Within r2SCAN, Am2RaFr2O7 (I4/mmm, tetragonal) is found to have a largest sphere-integrated spin magnetisation of 3.81 Bohr magnetons.
Within r2SCAN, InZrSc6 (P4/mmm, tetragonal) is found to have a ρλ figure of merit along the worst transport axis of 34.3 ×10⁻¹⁶ Ω m².
Within r2SCAN, TiPdIn2 (P4/mmm) is found to have an average interband contribution to Im(ε) in the 800–2500 nm range of 34.
Within r2SCAN, PdIrRh6 (P4/mmm, tetragonal) is found to have a C_abs/V of a small sphere in water (400–700 nm) of 6.5 μm²/μm³ and a C_abs/V of a small sphere in water (700–1350 nm) of 1.4 μm²/μm³.
ZnCrO5P (C2/c, monoclinic) was studied in r2SCAN+U, where its total magnetic moment per atom equals 0.00 μB per atom.
NpCrAgO6 (P-31c, trigonal) was studied in r2SCAN, where its N(EF) with SOC equals 0.29 per eV per atom.
Within r2SCAN, Pd3Ir (I4/mmm, tetragonal) is found to have a ΔEf of 0.15 eV per atom.
Within r2SCAN, Al2AuPtSr (P4/nmm, tetragonal) is found to have a C_abs/V of a small sphere in water (400–700 nm) of 28 μm²/μm³ and a C_abs/V of a small sphere in water (700–1350 nm) of 3.7 μm²/μm³.
NiFe3 (P4/mmm, tetragonal) was studied in r2SCAN+SOC, where its orbital magnetic moment of nickel with spins along c equals 0.057 Bohr magnetons and its orbital contribution to the Ni magnetic moment with spins oriented along the a axis equals 0.060 Bohr magnetons.
Ga2Rh3Mg (P4/mmm, tetragonal) was studied in r2SCAN, where its elastic shear modulus equals 91.4 GPa, its elastic modulus equals 234 GPa, its Poisson coefficient equals 0.28, its mass per unit volume equals 9.43 g cm⁻³, its B equals 175 GPa and its universal anisotropy index A^U equals 0.02.
Within r2SCAN, AlGe (Imm2, orthorhombic) is found to have an interband imaginary permittivity ε″ at 0.5 eV of 2.3, an interband imaginary permittivity ε″ at 0.75 eV of 2.9, an interband imaginary permittivity ε″ at 1 eV of 4.3, an interband imaginary permittivity ε″ at 1.25 eV of 3.3, an interband imaginary permittivity ε″ at 1.5 eV of 4.8 and an interband imaginary permittivity ε″ at 2 eV of 6.3.
AgVO5As (P2_1/c, monoclinic) was studied in r2SCAN+U shifted to the HSE06 gap, where its index of refraction for 589 nm light polarized perpendicular to the bc-plane equals 2.03, its refractive index nb at 589 nm equals 2.13 and its index of refraction along c at a wavelength of 589 nm equals 2.27.
Within r2SCAN, Pt6Pd5V (Cmmm, orthorhombic) is found to have a N(EF) with SOC of 1.13 per eV per atom.
Within r2SCAN, TiVPt2 (P4/mmm) is found to have a V–Pt nearest-neighbor distance of 2.73 angstrom and a NN Ti–Ti separation of 2.76 angstrom.
Ba3Fe2TiO9 (P-3m1) was studied in r2SCAN+U, where its number of electrons in occupied 2p states per O atom equals 5.1 and its mean energy of the filled oxygen 2p states measured from the valence band edge equals -2.20 eV.
AmV2P4O14 (P-1, triclinic) was studied in HSE06, where its calculated band gap equals 0.20 eV.
PaCuS3 (Cmcm, orthorhombic) was studied in r2SCAN, where its effective hole mass along the crystallographic c axis equals 0.17 m0, its mh* (∥ a) equals 0.37 m0 and its m*h,b equals 1.6 m0.
Within r2SCAN, Fe2Rh4InAl (P4/mmm) is found to have an interband imaginary permittivity ε″ at 3 eV of 18 and an interband imaginary permittivity ε″ at 5 eV of 6.0.
CoGe4 (I4/mmm, tetragonal) was studied in r2SCAN, where its average interband contribution to Im(ε) in the 800–2500 nm range equals 43.
Ni2ScY (Amm2, orthorhombic) was studied in r2SCAN, where its C_abs/V of a small sphere in water (400–700 nm) equals 17 μm²/μm³ and its C_abs/V of a small sphere in water (700–1350 nm) equals 5.1 μm²/μm³.
SrCa2CdF8 (Pmmm) was studied in r2SCAN, where its volume per atom equals 14.0 A^3/atom.
Ga2Au2ScSr (P-3m1, trigonal) was studied in r2SCAN, where its bulk elastic modulus equals 75 GPa.
TiAmSrO4 (I4mm, tetragonal) was studied in r2SCAN+U, where its hole effective mass in the ab plane equals 25 m0.
UFeBa3S6 (R-3c, rhombohedral) was studied in r2SCAN+rVV10 shifted to the HSE06 gap, where its calculated offset of the absorption onset above the band gap equals 0.08 eV, its direct-transition absorption onset at α = 10 × 10⁴ cm⁻¹ equals 2.85 eV, its α at 589 nm (direct transitions only) equals 0.00 per μm and its limiting efficiency of a 0.5-micrometre-thick solar cell based on the direct absorption spectrum equals 12.1 %.
LuAgC2O6 (C2/c, monoclinic) was studied in r2SCAN, where its electron effective mass me* at 15° to [101] equals 0.60 m0, its electron effective mass me* along the b direction equals 0.88 m0 and its electron effective mass me* at 3° to [10−1] equals 1.1 m0.
Within r2SCAN, Mg5PdAg6 (Immm) is found to have an interband imaginary permittivity ε″ at 3 eV of 5.5 and an interband imaginary permittivity ε″ at 5 eV of 3.0.
Within r2SCAN, Sr6Ta2O11 (P1) is found to have a density-of-states mass of conduction electrons of 0.68 m0, an effective density of states in the conduction band at 300 K of 1.4e+19 per cm³, a ΔE to next CB of 0.19 eV, an effective mass of holes of 8.0 m0, a density-of-states mass md* for holes of 9.6 m0 and a valence-band effective DOS at 300 K of 7.5e+20 per cm³.
Within HSE06, K5Te3 (I4/m, tetragonal) is found to have a calculated smallest direct band-gap energy Eg,dir of 0.96 eV, a calculated band gap with SOC of 0.77 eV and a calculated SOC-corrected minimum direct gap of 0.89 eV.
IrRbCl6 (R-3m, rhombohedral) was studied in r2SCAN+rVV10, where its Vzz at the Rb nucleus equals -1.97 ×10²¹ V/m², its ηQ(Rb) equals 0.00, its magnitude of CQ(Rb) equals 6.37 MHz, its highest zero-field quadrupole resonance frequency of the Rb nuclei equals 3.18 MHz, its Vzz at the Cl nucleus equals 21.7 ×10²¹ V/m² and its ηQ(Cl) equals 0.34.
Within r2SCAN+U, Cr6O11 (P-1, triclinic) is found to have a mean Cr Bader volume of 7.1 Å^3 and a mean O Bader volume of 11.0 Å^3.
Within r2SCAN, Am2Fe2O3Se2 (I4/mmm, tetragonal) is found to have an absolute value of the spin moment μS at the Fe site (SOC included) of 3.31 Bohr magnetons, an absolute value of the spin moment μS at the Am site (SOC included) of 5.26 Bohr magnetons, an absolute value of the spin moment μS at the Se site (SOC included) of 0.19 Bohr magnetons and a total spin moment (SOC included) of 3.69 μB per formula unit.
ordered YPt2Ge0.5Si1.5 (P-4m2, tetragonal) was studied in r2SCAN, where its ΔEf equals -1.10 eV per atom.